Compound	Space group	System	Theory	Remark	Result
amorphous Ga<sub>2</sub>O<sub>3</sub>	-	O atom (bonded to 3 Ga; 2.99 Å from the defect) at an O vacancy holding one H (charge +1; as H on metal; the missing O was bonded to 3 Ga; nearest metals Ga at 1.7 Å, Ga at 1.9 Å, Ga at 2.3 Å, Ga at 3.0 Å and Ga at 3.7 Å)	HSE06 on r2SCAN geometries	such values missed their lab check; a learned potential made the glass	nuclear quadrupole coupling constant C_Q of ¹⁷O 6.50 MHz
CuAu-I ordered GaInAs<sub>2</sub>	P-4m2, #115	vacancy-hydrogen pair (v<sub>Ga</sub>–H<sub>i</sub>), In and Ga in alternate (001) planes (the real alloy is mostly random), charge -2, Cs symmetry, local vibrational mode: the 2nd highest of 3, a bend or wag of H across its bond to As	RPBE at r2SCAN's lattice	-	ω<sub>harm</sub> (64-site cell, 1 k-point) 539 cm⁻¹
the aqueous cleavage of the Si-F bond of Si(OH)3-F by water	-	2 further explicit waters, in pure water, associative path	ωB97M-V/SMD//B3LYP-D4	this method missed its lab check	Gibbs free energy barrier at 25 °C (largest rise from the reactants or any preceding minimum) 78.1 kJ mol⁻¹; base-10 logarithm of the per-bond Eyring rate (s⁻¹) in neat water at 25 °C -0.9
bare Au(111)	-	ordered monolayer of the alcohol C18H38O (R-OH → RO* + ½ H2, R = octadecyl), 5.49 molecules per nm², 2 per cell	rev-vdW-DF2	without the herringbone reconstruction	n(gauche) for the tail bonds 0 per cell; mean count of surface attachment bonds 2 per molecule; average O–Au bond length (molecule–surface) 2.27 angstrom
O_i near the amorphous-Al<sub>2</sub>O<sub>3</sub>/β-Ga<sub>2</sub>O<sub>3</sub>(-201) heterointerface	-	4.2 Å into the β-Ga2O3 from interface 1, bonded to 2 O at charge +2, bonded to 3 Ga at charge -2	TASK	one site in one model; its depth differs with its charge; the same calculation in HSE06 missed its lab check	(+1/0) CTL referenced to the VBM of β-Ga<sub>2</sub>O<sub>3</sub> 0.76 eV
β-Si<sub>3</sub>N<sub>4</sub>(0001) covered with NH<sub>2</sub> (6.0 nm⁻²) and NH (6.0 nm⁻²)	-	band of the rock of NH2 bonded to Si (one mode per cell) at the reacting site after the step N-H* + SiMe3Cl → N-SiMe2Cl* + CH4, 1.5 nm² cell	r2SCAN+rVV10	not checked against measurements; the product may have lower forms	IR band intensity per simulation cell (electric field along the surface normal) 10 km/mol
GaN	-	manganese-scandium pair (MnGa–ScGa), charge +2, spin 1, about Cs symmetry, nucleus: Mn with 4 N at 1.78 to 1.81 Å, part of the defect and with the most spin	PBEsol on HSE06 geometries	not checked against measurements	manganese-55 quadrupolar coupling constant 7.33 MHz
borosilicate glass with four B for every 15 Si, containing one interstitial Ni atom	-	charge +2, Fermi level at mid-gap, mean over cells' lowest sites	DD-PBE0 on r2SCAN geometries	not checked against measurements; the glass is a bond-switching model	E<sub>sol</sub> vs. isolated Ni atom -1.20 eV
gaseous CrMe2	-	name: dimethylchromium	binary-encounter-Bethe (BEB) theory on Hartree-Fock orbitals with an ωB97M-V threshold	not checked against measurements; its ionization threshold is unsure	Maxwellian electron-impact ionization rate coefficient at T<sub>e</sub> = 2 eV 6.3e-16 m³/s; Maxwellian electron-impact ionization rate coefficient at T<sub>e</sub> = 3 eV 3.7e-15 m³/s; Maxwellian electron-impact ionization rate coefficient at T<sub>e</sub> = 5 eV 1.9e-14 m³/s
hydroxyl-terminated alpha-Al<sub>2</sub>O<sub>3</sub>(0001) with 5.1 terminal and 5.1 bridging OH groups per square nanometer	-	surface O atom (bonded to 3 Al; 2.4 Å below the adsorbate-free surface's top heavy atom) beside reacted HCl (split into Cl (with no bond to the surface) and H (on O)), coverage 0.73 per nm²	HSE06 ΔSCF on r2SCAN+rVV10 geometries	its lab check passed, but had no case like this; other products may be lower	BE(O 1s) relative to E<sub>vac</sub> of the surface prior to adsorption (single-line experimental calibration) 536.15 eV; O 1s CLS relative to the substrate component -0.34 eV
α-quartz SiO<sub>2</sub>	-	carbon-sulfur pair (CO–SO), charge +1, spin 1/2, about C1 symmetry, nucleus: Si with 3 O at 1.60 to 1.64 Å and 1 C at 1.86 Å, 1.86 Å from the atom with the most spin	DD-PBE0 on HSE06 geometries	the isotropic part lacks core polarization	²⁹Si Fermi contact term 38.7 MHz; axial component b of the ²⁹Si hyperfine tensor (A∥ = a + 2b) -2.31 MHz
amorphous In-Zn oxide (In:Zn = 1:5)	-	Zn atom (neighbours O at 1.91, 1.94, 1.98 and 2.00 Å; nearest metal Zn at 2.87 Å; 5.08 Å from the defect) at an O vacancy with one H 2.0 Å away (charge 0; as H on metal; the missing O was bonded to 4 Zn; the metals nearest to the vacant site are Zn at 1.9 Å, Zn at 1.9 Å, Zn at 2.3 Å, Zn at 2.4 Å and Zn at 3.4 Å)	DFT-r2SCAN	a learned potential made the glass; it may ionize in a larger cell; this form is never the stable one in HSE06	s-projected atomic spin population (PAW sphere) 0.005 electrons; α minus β p-electron population in the atom's PAW sphere 0.005 electrons; d component of the site-projected spin magnetisation (PAW sphere) 0.003 electrons
amorphous gallium-zinc oxide (5:1 Ga:Zn)	-	O atom (bonded to 3 Ga at 1.86 to 2.02 Å), defect-free, quenched sample 7	r2SCAN with semicore states	such values missed their lab check; a learned potential made the glass	nuclear quadrupole coupling constant C_Q of ¹⁷O 6.28 MHz
lateral S transport along the coincidence interface of the (111) face of Rh with the Si-terminated (111) face of 3C-SiC	-	matched at 4:3 surface cells, rotated by 30°, SiC strained by 0.7% and 0.7%	DFT-r2SCAN	this method missed its lab check; an idealized interface	Q = E<sub>f</sub> + E<sub>m</sub> along [-101] (E<sub>f</sub> = 0 if no defect must form) 1.83 eV; Q = E<sub>f</sub> + E<sub>m</sub> along [1-21] (E<sub>f</sub> = 0 if no defect must form) 1.83 eV; minimum activation energy over directions, referenced to bulk diffusion -0.34 eV; effective boundary activation energy with segregation, Q<sub>gb</sub> + E<sub>seg</sub>, minus the bulk activation energy (lowest-Q direction) -1.07 eV
fluorinated rutile SnO<sub>2</sub>(110) (9.3 F/nm²)	-	reaction Sn* + 4 F* + 3 HI(g) → Sn vacancy + SnFI3(g) + 3 HF(g) at a top Sn atom (originally bonded to 5 O and 1 F), 1.29 nm² cell	ωB97M-V//r2SCAN+rVV10	r2SCAN+rVV10 missed its lab check on which materials etch; sensitive to the slab's thickness	energy of the overall reaction per atom removed 3.98 eV
the reactant complex of the gas-phase protolysis Hf(N(CH3)2)4 + CH3CH(CH3)OH → Hf(CH3CH(CH3)O)(N(CH3)2)3 + HN(CH3)2	-	singlet	ωB97X-D3(BJ)	-	H-N internuclear distance for the bond formed in going from reactants to products 2.24 angstrom; Mayer bond order (MBO) of the H–N bond created during the reaction 0.03